When the reaction CHCCHCHC* → CCHCHC* + CH* on Al-terminated θ-CuAl2(001) is calculated with harmonic transition-state theory on rev-vdW-DF2 (remark: this method missed its lab check on barriers; the surface itself rearranges), the log10 of the forward rate constant in s⁻¹ (200 °C) is -3.2, the log10 of the forward rate constant in s⁻¹ (300 °C) is -0.4, the log10 of the forward rate constant in s⁻¹ (400 °C) is 1.7 and the log10 of the backward rate constant in s⁻¹ (300 °C, per site at unit coverages) is 2.7.